{"compound": "La2Pd6Sn", "space_group": "P-3m1", "method": "GGA-PBEsol", "volume per atom [Å3/atom]": 19.4}
{"compound": "Hg₂MgSTe₂", "space_group": "#8", "method": "r2SCAN-L", "volume per atom [Å3/atom]": 31.5}